Calculated properties

Within rev-vdW-DF2, the reaction TiCpCl3(g) + 7 SiH2I2(g) → TiSi2(s) + CpH(g) + 7/2 SiI4(g) + 3/2 SiCl2(g) + 13/2 H2(g) (remark: this method missed its lab check, putting depositions too far uphill) is found to have a ΔE_rxn (electronic) of 2.50 eV, a reaction free energy ΔG(T = 200 °C, p_i = 1 bar for each gas) of 0.27 eV, a reaction free energy ΔG(T = 300 °C, p_i = 1 bar for each gas) of -0.14 eV and a reaction free energy ΔG(T = 400 °C, p_i = 1 bar for each gas) of -0.55 eV.
One excess Ar atom in cobalt disilicide (space group Fm-3m) (occupying a Co site after displacing its Co atom) was studied in RPBE + defect scattering theory (remark: not checked against measurements; less reliable, as a host atom has left its site; probably only metastable against splitting into two defects), where its residual resistivity increase per at.% of defects, dilute limit equals 25.6 μΩ cm per at.%.
Within r2SCAN ΔSCF on r2SCAN+rVV10 geometries, a Cl atom (bonded to Si; accepting 2 H bonds from O; Cl-Si 2.39 Å) of intact adsorbed SiH2Cl2 on MgO(111) (hydroxylated, bridging OH: 13.1 nm⁻²) (surface coverage 1.09 nm⁻²) (remark: its lab check passed, but had no case like this; at best metastable, as a reacted form is lower; a bond of the surface opens) is found to have a Cl 2p3/2 core-level binding energy (CLBE, from the surface's pre-adsorption vacuum level, aligned to one measured peak) of 201.04 eV.
Li_Ga-Al_Ga in β-gallium oxide (charge 0, spin 1, on the Ga site with 4 O at a mean 1.84 Å and the Ga site with 6 O at a mean 2.00 Å, about C1 symmetry, nucleus: O with 3 Ga at 1.85 to 1.99 Å, 3.94 Å from the atom with the most spin) was studied in HSE06, where its principal component of A(¹⁷O) with the smallest absolute value equals -4.39 MHz, its intermediate-magnitude principal value of the ¹⁷O hyperfine tensor equals -4.51 MHz, its principal component of A(¹⁷O) with the largest absolute value equals -37.7 MHz and its core correction A_1c to the ¹⁷O Fermi-contact hyperfine coupling equals 9.33 MHz.
P on Si's site next to S on C's site in 4H-SiC (space group P63mc) (4H polytype, charge +1, Cs symmetry, local vibrational mode: the 2nd highest of 3, mostly of atoms other than the defect's P, in a phonon gap) was studied in RPBE at r2SCAN's lattice (remark: its lab check passed, but had no case like this), where its ω_harm equals 682 1/cm.
The reaction Ti* + SnCl4(g) → [1 Sn in Ti's place]* + TiCl4(g) at a top Ti atom (originally bonded to 5 O) on bare (110) surface of rutile TiO2 (lateral cell area of 1.15 nm²) was studied in ωB97M-V//r2SCAN+rVV10 (remark: not checked against measurements; sensitive to the slab's thickness), where its conversion reaction energy equals 1.37 eV.
Within r2SCAN, ruthenium dioxide (space group P42/mnm) (rutile-type structure, uniaxial tension along [100], other stresses relaxed) (remark: run without spin, though a magnetic state lies lower at the highest stress) is found to have a minimum eigenvalue of the acoustic tensor at 15% tensile strain of 60.8 GPa.
La on Hf's site next to Y on Hf's site in HfO2 (space group Pca21) (charge -1, spin 1/2, about C1 symmetry, nucleus: Hf with 7 O at 2.03 to 2.27 Å, 2.06 Å from the atom with the most spin) was studied in HSE06 (remark: this charge is never the stable one; the electron may be partly the host's own; the isotropic part lacks core polarization), where its isotropic hyperfine coupling constant of ¹⁷⁷Hf equals -25.6 MHz and its ¹⁷⁷Hf anisotropic hyperfine parameter b (A∥ = a + 2b) equals -0.76 MHz.
Within HSE06 on r2SCAN geometries, a Ga atom (bonded to 4 O; 3.20 Å from the defect) (the lower in coupling of 2 such) at an O vacancy holding one H (charge +1; as H on metal; the missing O was bonded to 3 Ga; nearest metals Ga at 1.8 Å, Ga at 1.8 Å, Ga at 3.3 Å, Ga at 3.4 Å and Ga at 3.4 Å) in amorphous In-Ga-Zn oxide (In:Ga:Zn = 1:3:2) (remark: such values missed their lab check; a learned potential made the glass) is found to have a nuclear quadrupole coupling constant C_Q of ⁷¹Ga of -19.6 MHz.
Ar migration by the interstitial mechanism in TiC (space group Fm-3m) (at rest Ar takes a site of C and pushes that atom out, at the highest saddle for diffusion in three dimensions, Ar next to 3 Ti and 4 C, host C displaced off the lattice sites) was studied in r2SCAN, where its minimum Ar-Ti distance equals 2.09 Å, its minimum Ar-C distance equals 2.55 Å, its Ar–vacancy distance (vacancy on the nearest ideal C site) equals 1.35 Å and its jump length of Ar equals 2.57 Å.
the TS for the homogeneous vapor-phase exchange of ligands that converts GeH4 and AlI3 into GeH3I and AlHI2 (along the singlet reaction coordinate) was studied in ωB97X-D3(BJ), where its r_Ge–H (breaking bond) equals 1.86 Å, its order of the breaking germanium-hydrogen bond from Mayer analysis equals 0.37, its r_Al–I (breaking bond) equals 2.56 Å, its order of the breaking aluminum-iodine bond from Mayer analysis equals 0.81, its incipient Ge–I bond distance equals 2.86 Å and its Mayer bond order between the bond-forming Ge and I atoms equals 0.53.
Within RPBE//r2SCAN+rVV10, the reaction Ga(CH3)3(g) → Ga(CH3)2* + CH3* (dissociative adsorption; Ga(CH3)2 goes to the N atom and CH3 to the B atom) at two bonded surface atoms (bare B and bare N) on clean (10-10) face of GaN (1.32 nm² slab cell) (remark: not checked against measurements) is found to have an E_ads before reaction (negative = bound) of 0.03 eV and a product energy referenced to the separated reactants of 0.29 eV.
Within HSE06 on r2SCAN geometries, a Ga atom (bonded to 4 O and 1 H; to 5 O without the defect; 1.82 Å from the defect) at an O vacancy holding one H (charge -1; as H on metal; the missing O was bonded to 1 In, 1 Ga and 1 Zn; nearest metals Zn at 2.2 Å, Ga at 2.2 Å, In at 2.5 Å, Ga at 2.8 Å and Zn at 3.1 Å) in amorphous In-Ga-Zn oxide (In:Ga:Zn = 1:4:1) (remark: such values missed their lab check; a learned potential made the glass; it may ionize in a larger cell; metals trap two of the electrons, and in HSE06 such forms are almost never as stable as charge +1) is found to have a nuclear quadrupole coupling constant C_Q of ⁷¹Ga of -12.3 MHz.
the aqueous cleavage of the Si-O bond of Si(OH)2F-OSiH3 (a cluster model of SiO2) by F⁻ (no further explicit waters, etchant at 1 mol/L, associative path) was studied in PBE0-D3(BJ)/SMD//B3LYP-D4 (remark: this method missed its lab check; with so few waters the barrier may be far off), where its ΔG‡ at 25 °C (maximum rise in G from the reactants or any prior minimum) equals 65.2 kJ/mol and its log10 of the Eyring rate constant per bond (s⁻¹) at 25 °C and 1 M etchant equals 1.4.
a coherent, periodic (111) multilayer of perovskite-phase CaTiO3 and CaZrO3 (2/2 superlattice, fully relaxed, space group Pc, pseudocubic axes with a ≤ b ≤ c) was studied in r2SCAN+rVV10 (remark: this method missed its lab check), where its frequency of the a-polarised soft phonon equals 100 1/cm, its b-axis soft-mode frequency equals 121 1/cm, its soft-mode frequency along the c axis equals 121 1/cm, its soft-mode dielectric strength normalised to the sum over all polar phonons (E ∥ a) equals 0.23, its soft-mode fraction of the ionic dielectric constant along b equals 0.18 and its fraction of the c-axis ionic permittivity due to the soft mode equals 0.18.
Within PBEsol ΔSCF on r2SCAN+rVV10 geometries, a Cl atom (bonded to Si) of intact adsorbed SiH2Cl2 on hydroxylated monoclinic ZrO2 (-111) facet with 4.5 μ-OH groups per nm² (surface coverage 0.75 nm⁻²) (remark: not checked against measurements; at best metastable, as a reacted form is lower; a bond of the surface opens) is found to have a chemical shift ΔE_b of the chlorine 2p3/2 binding energy relative to chlorine bonded to silicon in SiH2Cl2 vapour of -3.48 eV.
Within ωB97X-D3(BJ), the transition state of the gas-phase oxidative addition Rh(MeCp) + PH3 → RhH(MeCp)(PH2) (triplet path, step 2 of 2) is found to have an imaginary frequency magnitude of 167 1/cm, a net charge of the first reactant fragment from Hirshfeld population analysis of 0.10 e and a total spin population on the atoms of the first reactant of 1.50.
Within rev-vdW-DF2, CH3(ad) on an Ir(211) slab preloaded with 1.6 C5H4Et groups per nm² (simulation cell of 1.82 nm² in the surface plane) (remark: this method missed its lab check on clean surfaces; the clean surface's cell may differ in width) is found to have an adsorption energy difference from the bare surface (positive if weaker) of 0.11 eV.
Within RPBE on r2SCAN geometries, Cd_Nb in Nb4N3 (niobium nitride) (space group I4/mmm) (most favorable crystallographically distinct site, rich conditions limited only by the pure elements or spontaneous vacancies, no other intermetallics or compounds included) (remark: not checked against measurements) is found to have a Cd impurity formation energy in the Nb-rich limit, referenced to bulk Cd of 3.25 eV and a Cd impurity formation energy in the N-rich limit, referenced to bulk Cd of 1.88 eV.
Within TASK on r2SCAN geometries, Sb-site-doped AlSb (F-43m) with 2.7×10²⁰ Te atoms per cm³ (1.56% of that sublattice) (periodic doping, neutral charge state, lattice vectors held at pristine r2SCAN+rVV10 values, SOC off) (remark: not checked against measurements) is found to have a shift of the valence band maximum on doping, referenced to the host atomic cores of -0.025 eV, an unfolded weight at the valence band edge E_v of 98 %, a Te-projected weight of the valence-band edge of 0.5 %, a shift of the conduction band minimum on doping, referenced to the host atomic cores of -0.050 eV, a spectral weight retained by the conduction band edge of 94 % and a Te contribution to the conduction band minimum of 2.9 %.
Within HSE06-D3(BJ)//r2SCAN+rVV10, the reaction Cl* + H* → HCl(g) (recombinative desorption) at two bonded surface atoms (In-Cl and N-H) on InN (10-10) surface, otherwise clean (1.61 nm² slab cell) (remark: not checked against measurements) is found to have an E_rxn to fully separated products of 3.40 eV, a ΔE_r to the adsorbed product state, prior to desorption of 2.91 eV and an energy needed to release the adsorbed product into the gas phase of 0.48 eV.
the gas-phase proton-transfer reaction WCl4I2 + HI → WCl3I3 + HCl was studied in ωB97X-D3(BJ), where its change in entropy from reactants to products at 298 K and 1 bar equals 10.4 J/(mol K) and its ΣZPE(products) − ΣZPE(reactants) equals 1.7 kJ/mol.
Within ωB97M-V/SMD//B3LYP-D4 with 12 explicit outer waters and a learned potential's vibrations, the aqueous conversion of [Hg(C2H3N3)2(H2O)3]²⁺ (square pyramidal, singlet, ligand bound by 2 ring N, protonated at ring N ×2) to [Hg(C2H3N3)2(H2O)4]²⁺ (octahedral, singlet, ligand bound by 2 ring N, protonated at ring N ×2) (balanced by liquid water; ligand, in any protonation state: 1,2,4-triazole) (remark: not checked against measurements; unsure by about 10 kJ/mol) is found to have a standard Gibbs energy difference (products − reactants) at 25 °C of 1.0 kJ/mol.
Within G0W0@ωB97X-D3(BJ)//ωB97X-D3(BJ), gaseous Co(CO)(NO)(PMe3) (name: carbonyl(nitrosyl)(trimethylphosphine)cobalt) (remark: not checked against measurements; spin-contaminated) is found to have an ionization energy of occupied level 19, counted from the highest, degenerate levels grouped of 14.7 eV, an ionization energy of occupied level 20, counted from the highest, degenerate levels grouped of 14.7 eV, an ionization energy of occupied level 21, counted from the highest, degenerate levels grouped of 15.2 eV, an ionization energy of occupied level 22, counted from the highest, degenerate levels grouped of 15.3 eV, an ionization energy of occupied level 23, counted from the highest, degenerate levels grouped of 15.4 eV and an ionization energy of occupied level 24, counted from the highest, degenerate levels grouped of 15.4 eV.